Task: estimate the DFT-r2SCAN result for Fe5Ga [Cmmm].
Answer: bulk modulus B_0 152 GPa